Simulation summary

Task: estimate the r²SCAN result for zinc blende magnesium sulfide (for T = 600 K).
Answer: median MFP of heat-carrying phonons 27 nm, median heat-carrier speed 3.7 km/s and median lifetime of heat-carrying phonons 6.6 ps

Task: estimate the r2SCAN + spin-orbit coupling result for electron carriers in tin disulfide [R$\bar{3}$m].
Answer: Seebeck coefficient at room temperature and a carrier concentration of 1e+18 cm⁻³ -546 μV K⁻¹, Seebeck coefficient at room temperature and a carrier concentration of 1e+19 cm⁻³ -349 μV K⁻¹, Seebeck coefficient at room temperature and a carrier concentration of 1e+20 cm⁻³ -165 μV K⁻¹ and Seebeck coefficient at room temperature and a carrier concentration of 1e+21 cm⁻³ -49 μV K⁻¹

Q: What does r²SCAN give for BaPr$_{2}$In$_{2}$O$_{7}$ [P4$_{2}$/mnm] (for T = 300 K)?
A: The frequency below which phonons contribute 50% of κ$_{L}$ in 100 nm grains is 57 cm⁻¹ and the frequency below which phonons contribute 90% of κ$_{L}$ in 100 nm grains is 227 cm⁻¹.

Task: estimate the r²SCAN result for Ti$_{2}$Ni$_{2}$GaSb [I$\bar{4}$2d] (for T = 600 K).
Answer: lattice thermal conductivity κ$_{L}$ 6.4 W/(m·K), phonon thermal conductivity of the isotopically pure crystal 6.5 W/(m·K), κ$_{lat}$ (grain size 100 nm) 4.4 W/(m·K), lattice heat diffusivity 2.6 mm²/s, constant-volume volumetric heat capacity ρc_v 2.52 MJ/(m³ K) and specific-heat-weighted anharmonic phonon linewidth in percent of frequency 1.1

Q: What does r2SCAN + spin-orbit coupling give for electron carriers in Er$_{2}$MgGe$_{2}$ [P4/mbm] (remark: The undoped crystal's own electrons and holes change the coefficient by 10 μV/K or more up to 10²¹ per cm³ at 300 K, up to 10²¹ at 600 K and up to 10²¹ at 900 K, and the second set's often at heavier doping and lower temperature too. Those values, of which some even have their sign reversed, hang on the overlap, and on giving electrons and holes the same relaxation time. r2SCAN can close a real gap. In the DFT code and without spin-orbit coupling, HSE06 gives these bands no gap)?
A: The Seebeck coefficient at 900 K and a carrier concentration of 1e+18 cm⁻³ is 6 μV K⁻¹, the Seebeck coefficient at 900 K and a carrier concentration of 1e+19 cm⁻³ is 6 μV K⁻¹, the Seebeck coefficient at 900 K and a carrier concentration of 1e+20 cm⁻³ is 6 μV K⁻¹ and the Seebeck coefficient at 900 K and a carrier concentration of 1e+21 cm⁻³ is 6 μV K⁻¹.

Q: What does r²SCAN give for MgTiIrAl [F-43m]?
A: The one-dimensional r.m.s. amplitude of vibration of magnesium atoms at 298 K is 0.082 Å, the one-dimensional r.m.s. amplitude of vibration of titanium atoms at 298 K is 0.064 Å, the one-dimensional r.m.s. amplitude of vibration of iridium atoms at 298 K is 0.062 Å and the one-dimensional r.m.s. amplitude of vibration of aluminum atoms at 298 K is 0.073 Å.

Task: estimate the HSE06 + spin-orbit coupling result for electron carriers in proustite silver thioarsenite.
Answer: maximum PF/τ at room temperature with a Seebeck coefficient of at least 100 μV/K in magnitude 14 ×10¹⁰ W/(m K² s)

Q: What does HSE06 give for Ga$_{2}$AlSb$_{3}$ [I$\bar{4}$m2]?
A: The ion-clamped dielectric constant is 12.3, the n is 3.50, the optical anisotropy Δn is 0.005, the reflectivity below the band gap is 0.309 and the α$_{el}$ is 32.5 Å³ per formula unit.

Q: What does r2SCAN+rVV10 give for cadmium sulfide [Pmmn] (for T = 300 K)?
A: The lattice thermal conductivity κ$_{L}$ is 2.2 W/(m·K), the phonon thermal conductivity of the isotopically pure crystal is 2.2 W/(m·K), the κ$_{lat}$ (grain size 100 nm) is 1.6 W/(m·K), the lattice heat diffusivity is 1.5 mm²/s, the constant-volume volumetric heat capacity ρc_v is 1.42 MJ/(m³ K) and the specific-heat-weighted anharmonic phonon linewidth in percent of frequency is 2.7.
Experiment gives CdS (P63mc) a thermal conductivity of 0.2 W/(cm K) (300 K).

Task: estimate the PBEsol + spin-orbit coupling result for LuZnSn$_{2}$ [P4/nmm].
Answer: electrical resistivity at 300 K 25.0 micro-ohm cm

Q: What does r²SCAN give for SrSc2O4 [Cmcm] (remark: without LO-TO splitting)?
A: The top zone-centre optical mode is 666 cm⁻¹.

Q: What does r2SCAN+U and HSE06 give for InCrSbO$_{6}$ [P4$_{2}$nm]?
A: The ε(0) is 24.1.